Relaxed structures from a DFT study of interstitial Cu at the threading edge (a-type) dislocation in ZnO (P63mc)

They can include metastable forms and reference structures, such as a clean host or a free molecule. Learned potentials proposed many of the starting structures, and made any amorphous part.

The defect in the perfect supercell (CuO336Zn336, charge +1), relaxed in r2SCAN:
673
Lattice="17.7938 -19.6126 0 21.0291 19.6126 0 0 0 10.4225" pbc="T T T"
Zn 14.507 -12.118 0.002
Zn 21.116 -12.054 0.04
Zn 24.31 -12.12 0.017
Zn 16.151 -9.308 0.008
Zn 19.41 -9.308 0.018
Zn 22.67 -9.306 0.008
Zn 3.27 1.819 0.012
Zn 6.51 1.834 0.009
Zn 5.074 4.672 0.012
Zn 8.18 4.675 0.009
Zn 33.859 4.68 -0.001
Zn 15.924 -14.958 0.071
Zn 17.724 -12.046 0.08
Zn 20.155 -14.819 0.446
O 17.802 -17.724 1.97
O 16.156 -14.939 2.011
O 22.651 -14.945 1.989
O 11.311 -12.136 1.969
O 14.547 -12.136 1.978
O 17.791 -12.128 2.028
O 21.032 -12.148 2.003
O 24.269 -12.142 1.991
O 9.699 -9.337 1.965
O 12.935 -9.337 1.973
O 16.17 -9.337 1.985
O 19.413 -9.343 1.994
O 22.65 -9.341 1.984
O 25.885 -9.34 1.974
O 8.085 -6.538 1.964
O 11.32 -6.537 1.967
O 14.555 -6.536 1.971
O 17.794 -6.54 1.976
O 21.03 -6.54 1.975
O 24.266 -6.538 1.97
O 27.501 -6.538 1.964
O 30.736 -6.538 1.96
O 6.471 -3.739 1.966
O 9.706 -3.737 1.966
O 12.941 -3.736 1.966
O 16.177 -3.737 1.967
O 19.412 -3.738 1.967
O 22.647 -3.737 1.965
O 25.882 -3.736 1.962
O 29.116 -3.736 1.959
O 32.351 -3.737 1.958
O 1.619 -0.927 1.967
O 4.856 -0.942 1.976
O 8.091 -0.936 1.971
O 11.326 -0.935 1.966
O 14.561 -0.935 1.963
O 17.795 -0.935 1.962
O 21.029 -0.935 1.961
O 24.263 -0.934 1.959
O 27.497 -0.934 1.958
O 30.732 -0.935 1.958
O 33.968 -0.936 1.959
O 37.206 -0.935 1.965
O 3.251 1.872 1.991
O 6.477 1.869 1.987
O 9.712 1.868 1.97
O 12.947 1.868 1.964
O 16.18 1.868 1.96
O 19.412 1.868 1.958
O 22.645 1.868 1.957
O 25.877 1.868 1.957
O 29.111 1.869 1.958
O 32.346 1.869 1.96
O 35.581 1.869 1.953
O 8.104 4.675 1.984
O 11.336 4.673 1.97
O 14.567 4.672 1.962
O 17.797 4.672 1.958
O 21.028 4.672 1.957
O 24.258 4.672 1.957
O 27.488 4.673 1.959
O 30.717 4.675 1.964
O 33.948 4.677 1.974
O 9.713 7.474 1.973
O 12.947 7.474 1.964
O 16.18 7.474 1.959
O 19.412 7.474 1.957
O 22.643 7.474 1.956
O 25.875 7.475 1.958
O 29.107 7.476 1.962
O 11.327 10.274 1.965
O 14.561 10.274 1.96
O 17.795 10.276 1.957
O 21.028 10.276 1.957
O 24.26 10.276 1.958
O 27.494 10.276 1.961
O 16.177 13.075 1.958
O 19.411 13.077 1.958
O 22.645 13.078 1.959
O 25.878 13.077 1.961
O 17.793 15.876 1.959
O 21.029 15.881 1.961
O 24.262 15.879 1.965
O 19.502 -14.918 2.196
Zn 14.51 -15.896 2.612
Zn 17.788 -15.868 2.598
Zn 12.918 -13.069 2.605
Zn 16.148 -13.06 2.625
Zn 22.669 -13.073 2.638
Zn 11.31 -10.268 2.598
Zn 14.543 -10.263 2.612
Zn 21.038 -10.251 2.627
Zn 24.276 -10.265 2.614
Zn 27.51 -10.268 2.599
Zn 17.783 -10.235 2.642
Zn 9.7 -7.47 2.593
Zn 12.934 -7.466 2.599
Zn 16.169 -7.457 2.607
Zn 19.413 -7.458 2.61
Zn 22.652 -7.46 2.605
Zn 25.888 -7.466 2.597
Zn 29.121 -7.468 2.591
Zn 4.851 -4.672 2.592
Zn 8.089 -4.673 2.593
Zn 11.324 -4.669 2.594
Zn 14.558 -4.664 2.596
Zn 17.794 -4.663 2.597
Zn 21.031 -4.663 2.596
Zn 24.267 -4.664 2.593
Zn 27.5 -4.667 2.589
Zn 30.734 -4.67 2.587
Zn 3.233 -1.875 2.599
Zn 6.48 -1.879 2.599
Zn 9.713 -1.872 2.595
Zn 12.946 -1.867 2.592
Zn 16.18 -1.866 2.591
Zn 19.413 -1.865 2.59
Zn 22.647 -1.865 2.589
Zn 25.88 -1.866 2.587
Zn 29.113 -1.868 2.586
Zn 32.346 -1.871 2.585
Zn 35.581 -1.874 2.588
Zn 1.621 0.929 2.598
Zn 4.875 0.909 2.614
Zn 8.107 0.925 2.602
Zn 11.336 0.931 2.594
Zn 14.567 0.933 2.59
Zn 17.798 0.935 2.588
Zn 21.029 0.935 2.586
Zn 24.261 0.935 2.585
Zn 27.492 0.934 2.585
Zn 30.723 0.931 2.585
Zn 33.957 0.927 2.586
Zn 37.194 0.931 2.577
Zn 6.509 3.728 2.623
Zn 9.733 3.731 2.603
Zn 12.958 3.734 2.593
Zn 16.185 3.736 2.588
Zn 19.414 3.736 2.586
Zn 22.643 3.736 2.585
Zn 25.871 3.735 2.586
Zn 29.098 3.734 2.588
Zn 32.322 3.731 2.595
Zn 8.109 6.544 2.613
Zn 11.338 6.54 2.597
Zn 14.568 6.539 2.59
Zn 17.798 6.539 2.586
Zn 21.028 6.539 2.584
Zn 24.258 6.539 2.585
Zn 27.488 6.539 2.587
Zn 30.717 6.541 2.593
Zn 12.948 9.342 2.591
Zn 16.18 9.341 2.587
Zn 19.412 9.34 2.585
Zn 22.643 9.34 2.585
Zn 25.875 9.341 2.587
Zn 29.107 9.342 2.591
Zn 14.56 12.142 2.587
Zn 17.794 12.141 2.585
Zn 21.027 12.14 2.586
Zn 24.261 12.14 2.587
Zn 27.494 12.142 2.59
Zn 16.173 14.94 2.586
Zn 19.41 14.941 2.587
Zn 22.644 14.94 2.59
Zn 21.028 17.741 2.593
Zn 19.403 -12.994 2.721
Zn 21.143 -15.958 2.774
O 14.531 -15.885 4.578
O 17.788 -15.875 4.587
O 12.933 -13.072 4.581
O 16.169 -13.058 4.595
O 22.657 -13.078 4.61
O 11.319 -10.271 4.575
O 14.555 -10.27 4.588
O 17.791 -10.264 4.612
O 21.034 -10.269 4.601
O 24.267 -10.273 4.59
O 27.502 -10.273 4.577
O 9.705 -7.47 4.571
O 12.94 -7.47 4.576
O 16.175 -7.468 4.583
O 19.413 -7.471 4.587
O 22.648 -7.469 4.581
O 25.882 -7.471 4.575
O 29.117 -7.471 4.569
O 4.853 -4.668 4.569
O 8.09 -4.67 4.571
O 11.326 -4.67 4.571
O 14.56 -4.669 4.573
O 17.795 -4.67 4.574
O 21.029 -4.67 4.574
O 24.264 -4.668 4.57
O 27.497 -4.67 4.567
O 30.732 -4.67 4.564
O 3.237 -1.866 4.577
O 6.476 -1.87 4.576
O 9.711 -1.869 4.572
O 12.946 -1.868 4.57
O 16.179 -1.869 4.569
O 19.412 -1.869 4.568
O 22.645 -1.868 4.566
O 25.878 -1.868 4.565
O 29.112 -1.869 4.563
O 32.346 -1.87 4.563
O 35.582 -1.87 4.565
O 1.635 0.933 4.574
O 4.86 0.931 4.591
O 8.097 0.932 4.579
O 11.331 0.932 4.571
O 14.565 0.932 4.567
O 17.797 0.933 4.565
O 21.028 0.933 4.564
O 24.26 0.933 4.563
O 27.493 0.933 4.563
O 30.726 0.932 4.563
O 33.961 0.932 4.564
O 37.192 0.929 4.553
O 6.484 3.736 4.596
O 9.72 3.733 4.578
O 12.951 3.734 4.57
O 16.182 3.735 4.565
O 19.413 3.735 4.563
O 22.643 3.735 4.562
O 25.874 3.735 4.563
O 29.104 3.735 4.565
O 32.334 3.734 4.57
O 8.096 6.539 4.589
O 11.33 6.538 4.574
O 14.563 6.538 4.567
O 17.796 6.538 4.563
O 21.028 6.539 4.562
O 24.26 6.539 4.563
O 27.492 6.539 4.565
O 30.726 6.54 4.57
O 12.943 9.34 4.569
O 16.177 9.341 4.564
O 19.411 9.341 4.563
O 22.645 9.342 4.563
O 25.878 9.342 4.564
O 29.112 9.342 4.568
O 14.557 12.141 4.565
O 17.794 12.143 4.563
O 21.028 12.144 4.563
O 24.262 12.144 4.565
O 27.498 12.143 4.567
O 16.173 14.942 4.563
O 19.411 14.945 4.564
O 22.646 14.946 4.567
O 21.03 17.749 4.571
O 21.063 -15.891 4.703
O 19.414 -13.053 4.678
Zn 17.787 -17.775 5.159
Zn 19.409 -14.952 5.212
Zn 16.141 -14.938 5.168
Zn 11.305 -12.137 5.203
Zn 14.535 -12.132 5.221
Zn 17.764 -12.12 5.249
Zn 21.063 -12.121 5.243
Zn 24.288 -12.132 5.225
Zn 9.696 -9.337 5.199
Zn 12.928 -9.332 5.207
Zn 16.161 -9.325 5.222
Zn 19.414 -9.326 5.226
Zn 22.66 -9.324 5.217
Zn 25.894 -9.332 5.208
Zn 8.085 -6.539 5.197
Zn 11.318 -6.535 5.2
Zn 14.553 -6.53 5.205
Zn 17.793 -6.53 5.208
Zn 21.032 -6.528 5.208
Zn 24.271 -6.529 5.202
Zn 27.504 -6.534 5.198
Zn 30.737 -6.537 5.193
Zn 6.472 -3.743 5.199
Zn 9.707 -3.738 5.199
Zn 12.941 -3.734 5.199
Zn 16.177 -3.732 5.199
Zn 19.413 -3.731 5.199
Zn 22.648 -3.731 5.198
Zn 25.883 -3.732 5.195
Zn 29.116 -3.735 5.192
Zn 32.349 -3.738 5.191
Zn 1.617 -0.945 5.206
Zn 4.861 -0.95 5.208
Zn 8.097 -0.941 5.203
Zn 11.331 -0.936 5.199
Zn 14.564 -0.933 5.196
Zn 17.797 -0.931 5.195
Zn 21.03 -0.931 5.194
Zn 24.263 -0.931 5.192
Zn 27.495 -0.933 5.191
Zn 30.727 -0.936 5.19
Zn 33.961 -0.94 5.19
Zn 37.196 -0.943 5.192
Zn 6.486 1.857 5.212
Zn 9.721 1.863 5.204
Zn 12.952 1.867 5.197
Zn 16.183 1.869 5.194
Zn 19.413 1.87 5.192
Zn 22.645 1.87 5.191
Zn 25.876 1.869 5.19
Zn 29.107 1.867 5.191
Zn 32.339 1.863 5.192
Zn 35.574 1.854 5.202
Zn 8.118 4.671 5.21
Zn 11.343 4.671 5.201
Zn 14.571 4.671 5.195
Zn 17.799 4.672 5.191
Zn 21.028 4.672 5.19
Zn 24.257 4.672 5.19
Zn 27.486 4.672 5.191
Zn 30.713 4.671 5.195
Zn 33.939 4.671 5.203
Zn 9.723 7.476 5.208
Zn 12.952 7.474 5.198
Zn 16.182 7.474 5.192
Zn 19.413 7.474 5.19
Zn 22.643 7.474 5.19
Zn 25.874 7.474 5.192
Zn 29.104 7.474 5.195
Zn 11.332 10.277 5.199
Zn 14.563 10.274 5.193
Zn 17.796 10.274 5.191
Zn 21.028 10.274 5.19
Zn 24.26 10.274 5.191
Zn 27.492 10.275 5.194
Zn 16.176 13.073 5.191
Zn 19.41 13.074 5.191
Zn 22.644 13.074 5.193
Zn 25.879 13.073 5.195
Zn 17.789 15.871 5.191
Zn 21.027 15.873 5.194
Zn 24.264 15.871 5.199
Zn 22.695 -14.932 5.272
Zn 3.246 1.822 5.266
O 17.787 -17.812 7.136
O 16.121 -14.927 7.142
O 19.395 -14.965 7.208
O 22.671 -14.939 7.243
O 11.309 -12.136 7.18
O 14.546 -12.136 7.2
O 17.787 -12.141 7.233
O 21.061 -12.13 7.227
O 24.279 -12.138 7.205
O 9.699 -9.337 7.176
O 12.934 -9.336 7.184
O 16.171 -9.337 7.2
O 19.411 -9.341 7.205
O 22.656 -9.333 7.195
O 25.888 -9.336 7.186
O 8.085 -6.538 7.174
O 11.32 -6.537 7.178
O 14.556 -6.536 7.182
O 17.793 -6.538 7.186
O 21.029 -6.538 7.186
O 24.268 -6.534 7.18
O 27.502 -6.537 7.175
O 30.736 -6.538 7.171
O 6.471 -3.739 7.177
O 9.706 -3.738 7.176
O 12.941 -3.736 7.176
O 16.177 -3.736 7.177
O 19.412 -3.736 7.177
O 22.647 -3.736 7.175
O 25.883 -3.735 7.172
O 29.116 -3.736 7.17
O 32.35 -3.738 7.168
O 37.197 -0.951 7.169
O 1.62 -0.939 7.185
O 4.857 -0.938 7.186
O 8.093 -0.939 7.18
O 11.327 -0.936 7.176
O 14.562 -0.935 7.174
O 17.795 -0.935 7.173
O 21.029 -0.934 7.171
O 24.263 -0.934 7.17
O 27.497 -0.934 7.169
O 30.73 -0.935 7.168
O 33.965 -0.938 7.168
O 3.24 1.862 7.237
O 6.48 1.859 7.19
O 9.715 1.866 7.181
O 12.948 1.867 7.175
O 16.18 1.868 7.171
O 19.412 1.868 7.169
O 22.645 1.868 7.168
O 25.877 1.868 7.168
O 29.11 1.868 7.168
O 32.343 1.866 7.17
O 35.582 1.863 7.179
O 8.112 4.673 7.187
O 11.34 4.672 7.177
O 14.568 4.672 7.172
O 17.798 4.672 7.169
O 21.028 4.672 7.167
O 24.258 4.672 7.167
O 27.486 4.673 7.168
O 30.713 4.674 7.171
O 33.938 4.675 7.177
O 9.717 7.474 7.186
O 12.949 7.474 7.175
O 16.181 7.474 7.17
O 19.412 7.474 7.168
O 22.643 7.474 7.168
O 25.875 7.475 7.169
O 29.106 7.476 7.173
O 11.328 10.275 7.176
O 14.562 10.274 7.171
O 17.795 10.275 7.168
O 21.028 10.275 7.168
O 24.261 10.276 7.169
O 27.494 10.276 7.172
O 16.176 13.072 7.168
O 19.411 13.075 7.169
O 22.645 13.076 7.17
O 25.879 13.076 7.173
O 17.79 15.869 7.168
O 21.028 15.874 7.172
O 24.265 15.876 7.176
Zn 17.707 -15.955 7.652
Zn 19.439 -13.055 7.739
Zn 14.516 -15.882 7.799
Zn 21.035 -15.876 7.819
Zn 12.915 -13.074 7.81
Zn 16.146 -13.08 7.821
Zn 22.682 -13.069 7.848
Zn 11.31 -10.268 7.807
Zn 14.544 -10.263 7.818
Zn 17.786 -10.255 7.83
Zn 24.279 -10.261 7.819
Zn 27.511 -10.268 7.809
Zn 21.04 -10.242 7.826
Zn 9.701 -7.47 7.803
Zn 12.935 -7.465 7.809
Zn 16.171 -7.458 7.814
Zn 19.411 -7.457 7.818
Zn 22.654 -7.454 7.813
Zn 25.889 -7.463 7.808
Zn 29.121 -7.468 7.802
Zn 4.853 -4.674 7.803
Zn 8.09 -4.673 7.803
Zn 11.324 -4.669 7.804
Zn 14.558 -4.664 7.806
Zn 17.794 -4.662 7.807
Zn 21.03 -4.661 7.807
Zn 24.267 -4.661 7.804
Zn 27.5 -4.666 7.8
Zn 30.733 -4.67 7.797
Zn 3.239 -1.878 7.809
Zn 6.479 -1.877 7.808
Zn 9.714 -1.873 7.805
Zn 12.947 -1.868 7.803
Zn 16.18 -1.865 7.802
Zn 19.413 -1.864 7.801
Zn 22.646 -1.864 7.8
Zn 25.88 -1.865 7.798
Zn 29.112 -1.868 7.797
Zn 32.344 -1.872 7.796
Zn 35.574 -1.881 7.797
Zn 1.614 0.915 7.823
Zn 4.874 0.918 7.828
Zn 8.108 0.923 7.812
Zn 11.338 0.93 7.805
Zn 14.568 0.933 7.801
Zn 17.798 0.935 7.799
Zn 21.029 0.935 7.797
Zn 24.26 0.935 7.797
Zn 27.491 0.933 7.796
Zn 30.721 0.93 7.797
Zn 33.952 0.926 7.797
Zn 37.182 0.905 7.81
Zn 6.516 3.719 7.811
Zn 9.735 3.731 7.808
Zn 12.959 3.734 7.802
Zn 16.186 3.736 7.798
Zn 19.414 3.736 7.796
Zn 22.642 3.736 7.796
Zn 25.87 3.735 7.796
Zn 29.096 3.734 7.797
Zn 32.319 3.731 7.799
Zn 8.114 6.538 7.818
Zn 11.341 6.538 7.807
Zn 14.569 6.539 7.8
Zn 17.798 6.538 7.797
Zn 21.028 6.538 7.795
Zn 24.258 6.538 7.796
Zn 27.487 6.539 7.798
Zn 30.716 6.539 7.802
Zn 12.949 9.341 7.802
Zn 16.18 9.34 7.797
Zn 19.412 9.34 7.796
Zn 22.643 9.34 7.796
Zn 25.875 9.34 7.797
Zn 29.107 9.342 7.801
Zn 14.56 12.14 7.798
Zn 17.794 12.14 7.796
Zn 21.028 12.14 7.797
Zn 24.261 12.14 7.798
Zn 27.495 12.141 7.801
Zn 16.171 14.937 7.797
Zn 19.408 14.938 7.798
Zn 22.645 14.938 7.8
Zn 21.023 17.735 7.8
O 17.408 -16.027 9.648
Cu 18.276 -14.449 9.664
O 21.226 -15.907 9.805
O 12.915 -13.069 9.79
O 16.152 -13.074 9.819
O 22.665 -13.077 9.835
O 19.447 -13.026 9.834
O 11.316 -10.266 9.785
O 14.552 -10.262 9.797
O 24.266 -10.268 9.8
O 27.502 -10.271 9.788
O 17.788 -10.245 9.812
O 21.033 -10.243 9.807
O 9.704 -7.469 9.781
O 12.94 -7.467 9.787
O 16.174 -7.458 9.792
O 19.412 -7.461 9.796
O 22.649 -7.458 9.791
O 25.882 -7.469 9.786
O 29.116 -7.472 9.78
O 4.852 -4.667 9.781
O 8.092 -4.673 9.781
O 11.327 -4.671 9.782
O 14.561 -4.666 9.783
O 17.795 -4.665 9.785
O 21.029 -4.665 9.784
O 24.264 -4.665 9.781
O 27.496 -4.67 9.778
O 30.729 -4.673 9.775
O 3.235 -1.862 9.788
O 6.482 -1.877 9.786
O 9.717 -1.875 9.783
O 12.949 -1.87 9.78
O 16.181 -1.868 9.78
O 19.413 -1.867 9.779
O 22.645 -1.867 9.777
O 25.877 -1.868 9.776
O 29.109 -1.872 9.774
O 32.34 -1.876 9.774
O 35.572 -1.883 9.775
O 4.885 0.915 9.806
O 8.116 0.917 9.789
O 11.341 0.927 9.782
O 14.569 0.931 9.778
O 17.798 0.933 9.776
O 21.028 0.934 9.775
O 24.259 0.933 9.774
O 27.488 0.931 9.774
O 30.716 0.926 9.774
O 33.94 0.916 9.774
O 37.175 0.897 9.786
O 1.622 0.957 9.806
O 6.591 3.7 9.789
O 9.757 3.726 9.785
O 12.965 3.732 9.779
O 16.187 3.734 9.776
O 19.414 3.735 9.774
O 22.641 3.735 9.773
O 25.867 3.734 9.773
O 29.086 3.732 9.774
O 32.286 3.725 9.775
O 35.439 3.711 9.774
O 8.104 6.537 9.799
O 11.335 6.538 9.785
O 14.566 6.539 9.778
O 17.797 6.539 9.774
O 21.028 6.539 9.773
O 24.258 6.539 9.774
O 27.488 6.54 9.776
O 30.717 6.541 9.781
O 12.943 9.34 9.78
O 16.178 9.341 9.775
O 19.411 9.341 9.774
O 22.644 9.342 9.774
O 25.877 9.342 9.775
O 29.11 9.344 9.779
O 14.556 12.14 9.776
O 17.794 12.142 9.774
O 21.029 12.143 9.774
O 24.262 12.144 9.776
O 27.496 12.144 9.778
O 16.169 14.937 9.774
O 19.412 14.944 9.776
O 22.647 14.945 9.778
O 21.031 17.747 9.78
Zn 17.763 -17.79 10.42
Zn 11.291 -12.129 10.414
Zn 9.692 -9.334 10.41
Zn 12.923 -9.327 10.419
Zn 25.896 -9.328 10.419
Zn 8.084 -6.54 10.409
Zn 11.318 -6.535 10.412
Zn 14.55 -6.525 10.416
Zn 17.791 -6.522 10.421
Zn 21.032 -6.522 10.42
Zn 24.273 -6.524 10.415
Zn 27.504 -6.533 10.409
Zn 30.736 -6.538 10.405
Zn 6.474 -3.748 10.411
Zn 9.709 -3.742 10.411
Zn 12.942 -3.734 10.41
Zn 16.177 -3.73 10.411
Zn 19.413 -3.728 10.411
Zn 22.648 -3.728 10.409
Zn 25.884 -3.731 10.407
Zn 29.115 -3.737 10.404
Zn 32.347 -3.743 10.403
Zn 4.866 -0.963 10.421
Zn 8.103 -0.952 10.415
Zn 33.955 -0.951 10.403
Zn 37.188 -0.97 10.41
Zn 1.615 -0.94 10.412
Zn 11.334 -0.939 10.41
Zn 14.565 -0.933 10.408
Zn 17.797 -0.931 10.407
Zn 21.03 -0.93 10.405
Zn 24.262 -0.931 10.404
Zn 27.494 -0.934 10.403
Zn 30.724 -0.94 10.402
Zn 35.555 1.839 10.395
Zn 9.731 1.858 10.414
Zn 12.957 1.866 10.408
Zn 16.185 1.869 10.405
Zn 19.414 1.87 10.403
Zn 22.644 1.87 10.402
Zn 25.873 1.869 10.402
Zn 29.101 1.865 10.402
Zn 32.328 1.858 10.404
Zn 11.366 4.673 10.415
Zn 14.579 4.673 10.407
Zn 17.802 4.673 10.403
Zn 21.028 4.673 10.402
Zn 24.253 4.673 10.402
Zn 27.475 4.673 10.404
Zn 30.683 4.675 10.41
Zn 9.732 7.48 10.418
Zn 12.956 7.476 10.409
Zn 16.184 7.475 10.404
Zn 19.413 7.474 10.402
Zn 22.642 7.474 10.402
Zn 25.87 7.475 10.403
Zn 29.097 7.478 10.407
Zn 11.333 10.278 10.41
Zn 14.564 10.274 10.405
Zn 17.796 10.274 10.402
Zn 21.028 10.274 10.402
Zn 24.259 10.275 10.403
Zn 27.49 10.276 10.406
Zn 16.175 13.069 10.403
Zn 19.411 13.073 10.403
Zn 22.644 13.073 10.404
Zn 25.878 13.074 10.406
Zn 17.786 15.861 10.404
Zn 21.028 15.871 10.406
Zn 24.262 15.872 10.409
